Computed values

Compound  Method  Remark  Result
gas-phase reaction SiI3N(C(CH3)(NCH3))(CH3) → CH3NC(CH3)NCH2 + SiHI3  rev-vdW-DF2//PBE0-D3(BJ)  the same calculation in ωB97M-V missed its lab check on main-group barriers  activation enthalpy at 298 K (one step) 206.5 kJ/mol
gas-phase addition pathway from WOF4 + H2O to W(OH)2F4  CCSD(T)//ωB97X-D3(BJ) (ωB97X-V for some structures)  not checked against measurements; its basis overbinds saddles with such heavy atoms, so the barrier is probably too low  activation enthalpy at 298 K (from separated reactants, singlet path) 79.0 kJ/mol